| crystal | symmetry | system | theory | remark | result | lab value |
|---|---|---|---|---|---|---|
| tetragonal rutile tin dioxide | - | - | revTPSS | - | hole mass (harmonic mean over directions) 1.376 m_e | - |
| SnGeSiN4 | Pm | +2% biaxial strain in the (001) plane, other dimensions held | DFT (PBE) | doubtful | hole mass (harmonic mean over directions) 2.056 m_e; energy relative to the unstrained cell 11.41 meV/atom | - |
| MoTe4Br | No. 2 | at 4 GPa | DFT (PBE) | - | hole mass (harmonic mean over directions) 0.595 m_e | - |
| corundum-type rhodium(III) oxide | - | +1% biaxial strain parallel to (0001) | DFT (PBEsol) | - | hole mass (harmonic mean over directions) 1.953 m_e; energy relative to the unstrained cell 2.013 meV/atom; mean in-plane stress, positive in tension 3.055 GPa | - |
| BaSrW2O8 | No. 82 | - | DFT (PBEsol) | - | hole mass (harmonic mean over directions) 2.598 m_e | - |
| SnGeSi2O8 | No. 143 | at 4 GPa | DFT (PBEsol) | doubtful | hole mass (harmonic mean over directions) 1.599 m_e | - |
| WMo3O12 | No. 6 | - | rVV10 | - | hole mass (harmonic mean over directions) 1.772 m_e | - |
| W2Mo2SSe7 | P3m1 | -1.6% biaxial strain in the (0001) plane | PBE+D3(BJ) | - | hole mass (harmonic mean over directions) 1.269 m_e; energy relative to the unstrained cell 7.762 meV/atom; mean in-plane stress, positive in tension -3.988 GPa | - |
| MgZn6O7 | No. 12 | +2.4% [010] uniaxial strain, lateral dimensions fixed | DFT (r2SCAN) | doubtful | hole mass (harmonic mean over directions) 1.062 m_e | - |
| 10H-ZnS | P63mc | -1.5% uniaxial strain along [11-20], other dimensions held | DFT (PBEsol) | - | hole mass (harmonic mean over directions) 0.430 m_e | unstrained ZnS (phase not stated): hole mass 0.59 m_e |
| Mg3SSeTe | No. 156 | - | PBE+D3(BJ) | - | hole mass (harmonic mean over directions) 0.505 m_e | - |
| K2CuAsCl6 | Fm-3m | - | DFT (PBEsol) | - | hole mass (harmonic mean over directions) 0.348 m_e; shear modulus (Hill average) 14.97 GPa; Young's modulus (Hill average) 39.94 GPa; elastic constant C11 60.41 GPa; elastic constant C12 29.76 GPa | - |